WC run on TiFe4In (space group F-43m) (remark: doubtful) finished: magnetic moment = 1.0 μB/atom
vdW-DF2 run on In2FeS4 (space group I-4), -1.5% biaxial strain in the (110) plane, other dimensions held finished: magnetic moment = 0.6 μB/atom
r²SCAN run on Cu3Co4Ni5 (space group Pmm2) finished: magnetic moment = 0.9 μB/atom
optB86b-vdW run on InRh2Mn (space group P4/mmm), +2% biaxial strain in the (001) plane, other dimensions held finished: magnetic moment = 1.1 μB/atom
HSE06 run on MoV2O6 (space group P-31m) finished: magnetic moment = 0.4 μB/atom
PBEsol run on Mn3B4 (space group Immm), +2% biaxial strain in the (010) plane, other dimensions held finished: magnetic moment = 0.7 μB/atom
HSE06 run on pyrochlore Mo2Y2O7, at 15 GPa finished: magnetic moment = 0.4 μB/atom
HSE06 run on CoCd4 (space group Ibam) finished: magnetic moment = 0.3 μB/atom
r²SCAN+rVV10 run on CuMnLi14O9 (space group P3), +1% biaxial strain in the (0001) plane (remark: doubtful: the run may have ended in a false, metastable or unconverged electronic or spin state) finished: magnetic moment = 0.2 μB/atom
PBEsol run on Cu4Ni3Co (space group Cmm2) finished: magnetic moment = 0.3 μB/atom
PBEsol+SOC run on Co5Y2As2 (space group P4/mmm), on the lattice of Y2Co5P2 finished: magnetic moment = 0.1 μB/atom
WC run on InMnGe (space group P4/nmm) finished: magnetic moment = 0.8 μB/atom
r²SCAN run on MnLa2CaO6 (space group R-3) finished: magnetic moment = 0.3 μB/atom
PBEsol run on Sn2Pd2Nd (space group I4/mmm) finished: magnetic moment = 0.7 μB/atom
HSE06 run on Co2Ir (space group Fd-3m) finished: magnetic moment = 1.6 μB/atom
HSE06 run on La2Co17 (space group R-3m) finished: magnetic moment = 1.6 μB/atom